* B2 FeCo [Pm-3m]: r2SCAN density of states within about 0.2 eV of the Fermi energy 0.319 states/eV per atom, mean magnitude of the group velocity on the Fermi surface 7.026 10⁵ m/s, spin polarization near the Fermi level -18.74 %, max. atomic spin moment m$_s$ 3.079 μB [expt.: ordered moment = 2.9 μB (for Fe)]
* SnGeSi [P3m1], -2.4% uniaxial strain along [0001]: optB88-vdW density of states within about 0.2 eV of the Fermi energy 0.054 states/eV per atom, strain energy per atom 5.286 meV atom⁻¹, uniaxial stress (+ tensile, − compressive) -2.623 GPa
* Ta3WMo2 [Amm2], -0.75% uniaxial strain along [010]: PBEsol density of states within about 0.2 eV of the Fermi energy 0.664 states/eV per atom, strain energy per atom 0.676 meV atom⁻¹, uniaxial stress (+ tensile, − compressive) -1.627 GPa
* PtPd$_2$NiSi$_4$ [Pm], [010] axis strained uniaxially by +0.75%: PBEsol density of states within about 0.2 eV of the Fermi energy 0.295 states/eV per atom
* NbMoS$_4$, 2D form: rSCAN density of states within about 0.2 eV of the Fermi energy 0.422 states/eV per atom
* WMoN [I$\bar{4}$m2]: PBE density of states within about 0.2 eV of the Fermi energy 0.635 states/eV per atom
* vanadyl molybdate [I4mm]: WC density of states within about 0.2 eV of the Fermi energy 0.291 states/eV per atom
* AgInOTe [P3m1], on the lattice of AgInOSe: LDA density of states within about 0.2 eV of the Fermi energy 0.449 states/eV per atom
* L12 PdPt$_3$: RPBE density of states within about 0.2 eV of the Fermi energy 1.865 states/eV per atom, mean magnitude of the group velocity on the Fermi surface 2.967 10⁵ m/s
* ordered Hf$_{0.5}$Zr$_{0.5}$N [P$\bar{6}$m2], under biaxial strain of +1.6% in the (0001) plane: PBEsol density of states within about 0.2 eV of the Fermi energy 0.248 states/eV per atom, strain energy per atom 10.76 meV atom⁻¹, ⟨σ$_∥$⟩ (tension positive) 9.612 GPa
* WMoNi2 [Pmm2], +1.6% biaxial strain in the (100) plane, other dimensions held: LDA density of states within about 0.2 eV of the Fermi energy 0.866 states/eV per atom
* Ni3Ag3Sn2 [Pmm2], +1% biaxial strain in the (010) plane, other dimensions held: PBE density of states within about 0.2 eV of the Fermi energy 0.642 states/eV per atom
* Rh$_2$Cu [I4/mcm]: r2SCAN density of states within about 0.2 eV of the Fermi energy 0.897 states/eV per atom, spin polarization near the Fermi level -54.23 %, max. atomic spin moment m$_s$ 1.138 μB
* Ru$_2$Pt [P$\bar{3}$m1]: PW91 density of states within about 0.2 eV of the Fermi energy 1.058 states/eV per atom, mean magnitude of the group velocity on the Fermi surface 5.136 10⁵ m/s
* AgGaSeTe [P4mm]: PBEsol (remark: doubtful) density of states within about 0.2 eV of the Fermi energy 0.542 states/eV per atom
* ordered W$_{0.875}$Mo$_{0.125}$ [P$\bar{4}$m2], [110] axis strained uniaxially by +1%: r2SCAN (remark: doubtful) density of states within about 0.2 eV of the Fermi energy 0.344 states/eV per atom
* TaRuIrCo [Pmmm], [100] axis strained uniaxially by -1.6%: WC density of states within about 0.2 eV of the Fermi energy 0.922 states/eV per atom, mean magnitude of the group velocity on the Fermi surface 3.711 10⁵ m/s
* KLaSnNbO6 [F-43m], at 2.5 GPa: PBEsol density of states within about 0.2 eV of the Fermi energy 0.638 states/eV per atom
* WSiC$_2$ [Pmn2$_1$], (010)-plane biaxial strain: +2.25%, cell clamped out of plane: PBEsol density of states within about 0.2 eV of the Fermi energy 0.476 states/eV per atom, strain energy per atom 17.79 meV atom⁻¹, ⟨σ$_∥$⟩ (tension positive) 10.67 GPa
* Nb$_4$TiCN$_4$ [R3m]: PBEsol density of states within about 0.2 eV of the Fermi energy 0.443 states/eV per atom
* NbSe2, sheet, +1.2% biaxial strain in its plane: PBE density of states within about 0.2 eV of the Fermi energy 0.932 states/eV per atom, strain energy per atom 3.859 meV atom⁻¹, mean normal membrane stress (tension positive) 1.370 N/m
* BaAg$_2$O$_2$ [P$\bar{3}$m1]: PBE (remark: doubtful) density of states within about 0.2 eV of the Fermi energy 0.047 states/eV per atom
* SnPtSe4 [P-3m1]: LDA density of states within about 0.2 eV of the Fermi energy 0.207 states/eV per atom
* tantalum disulphide, 2D form: WC density of states within about 0.2 eV of the Fermi energy 0.517 states/eV per atom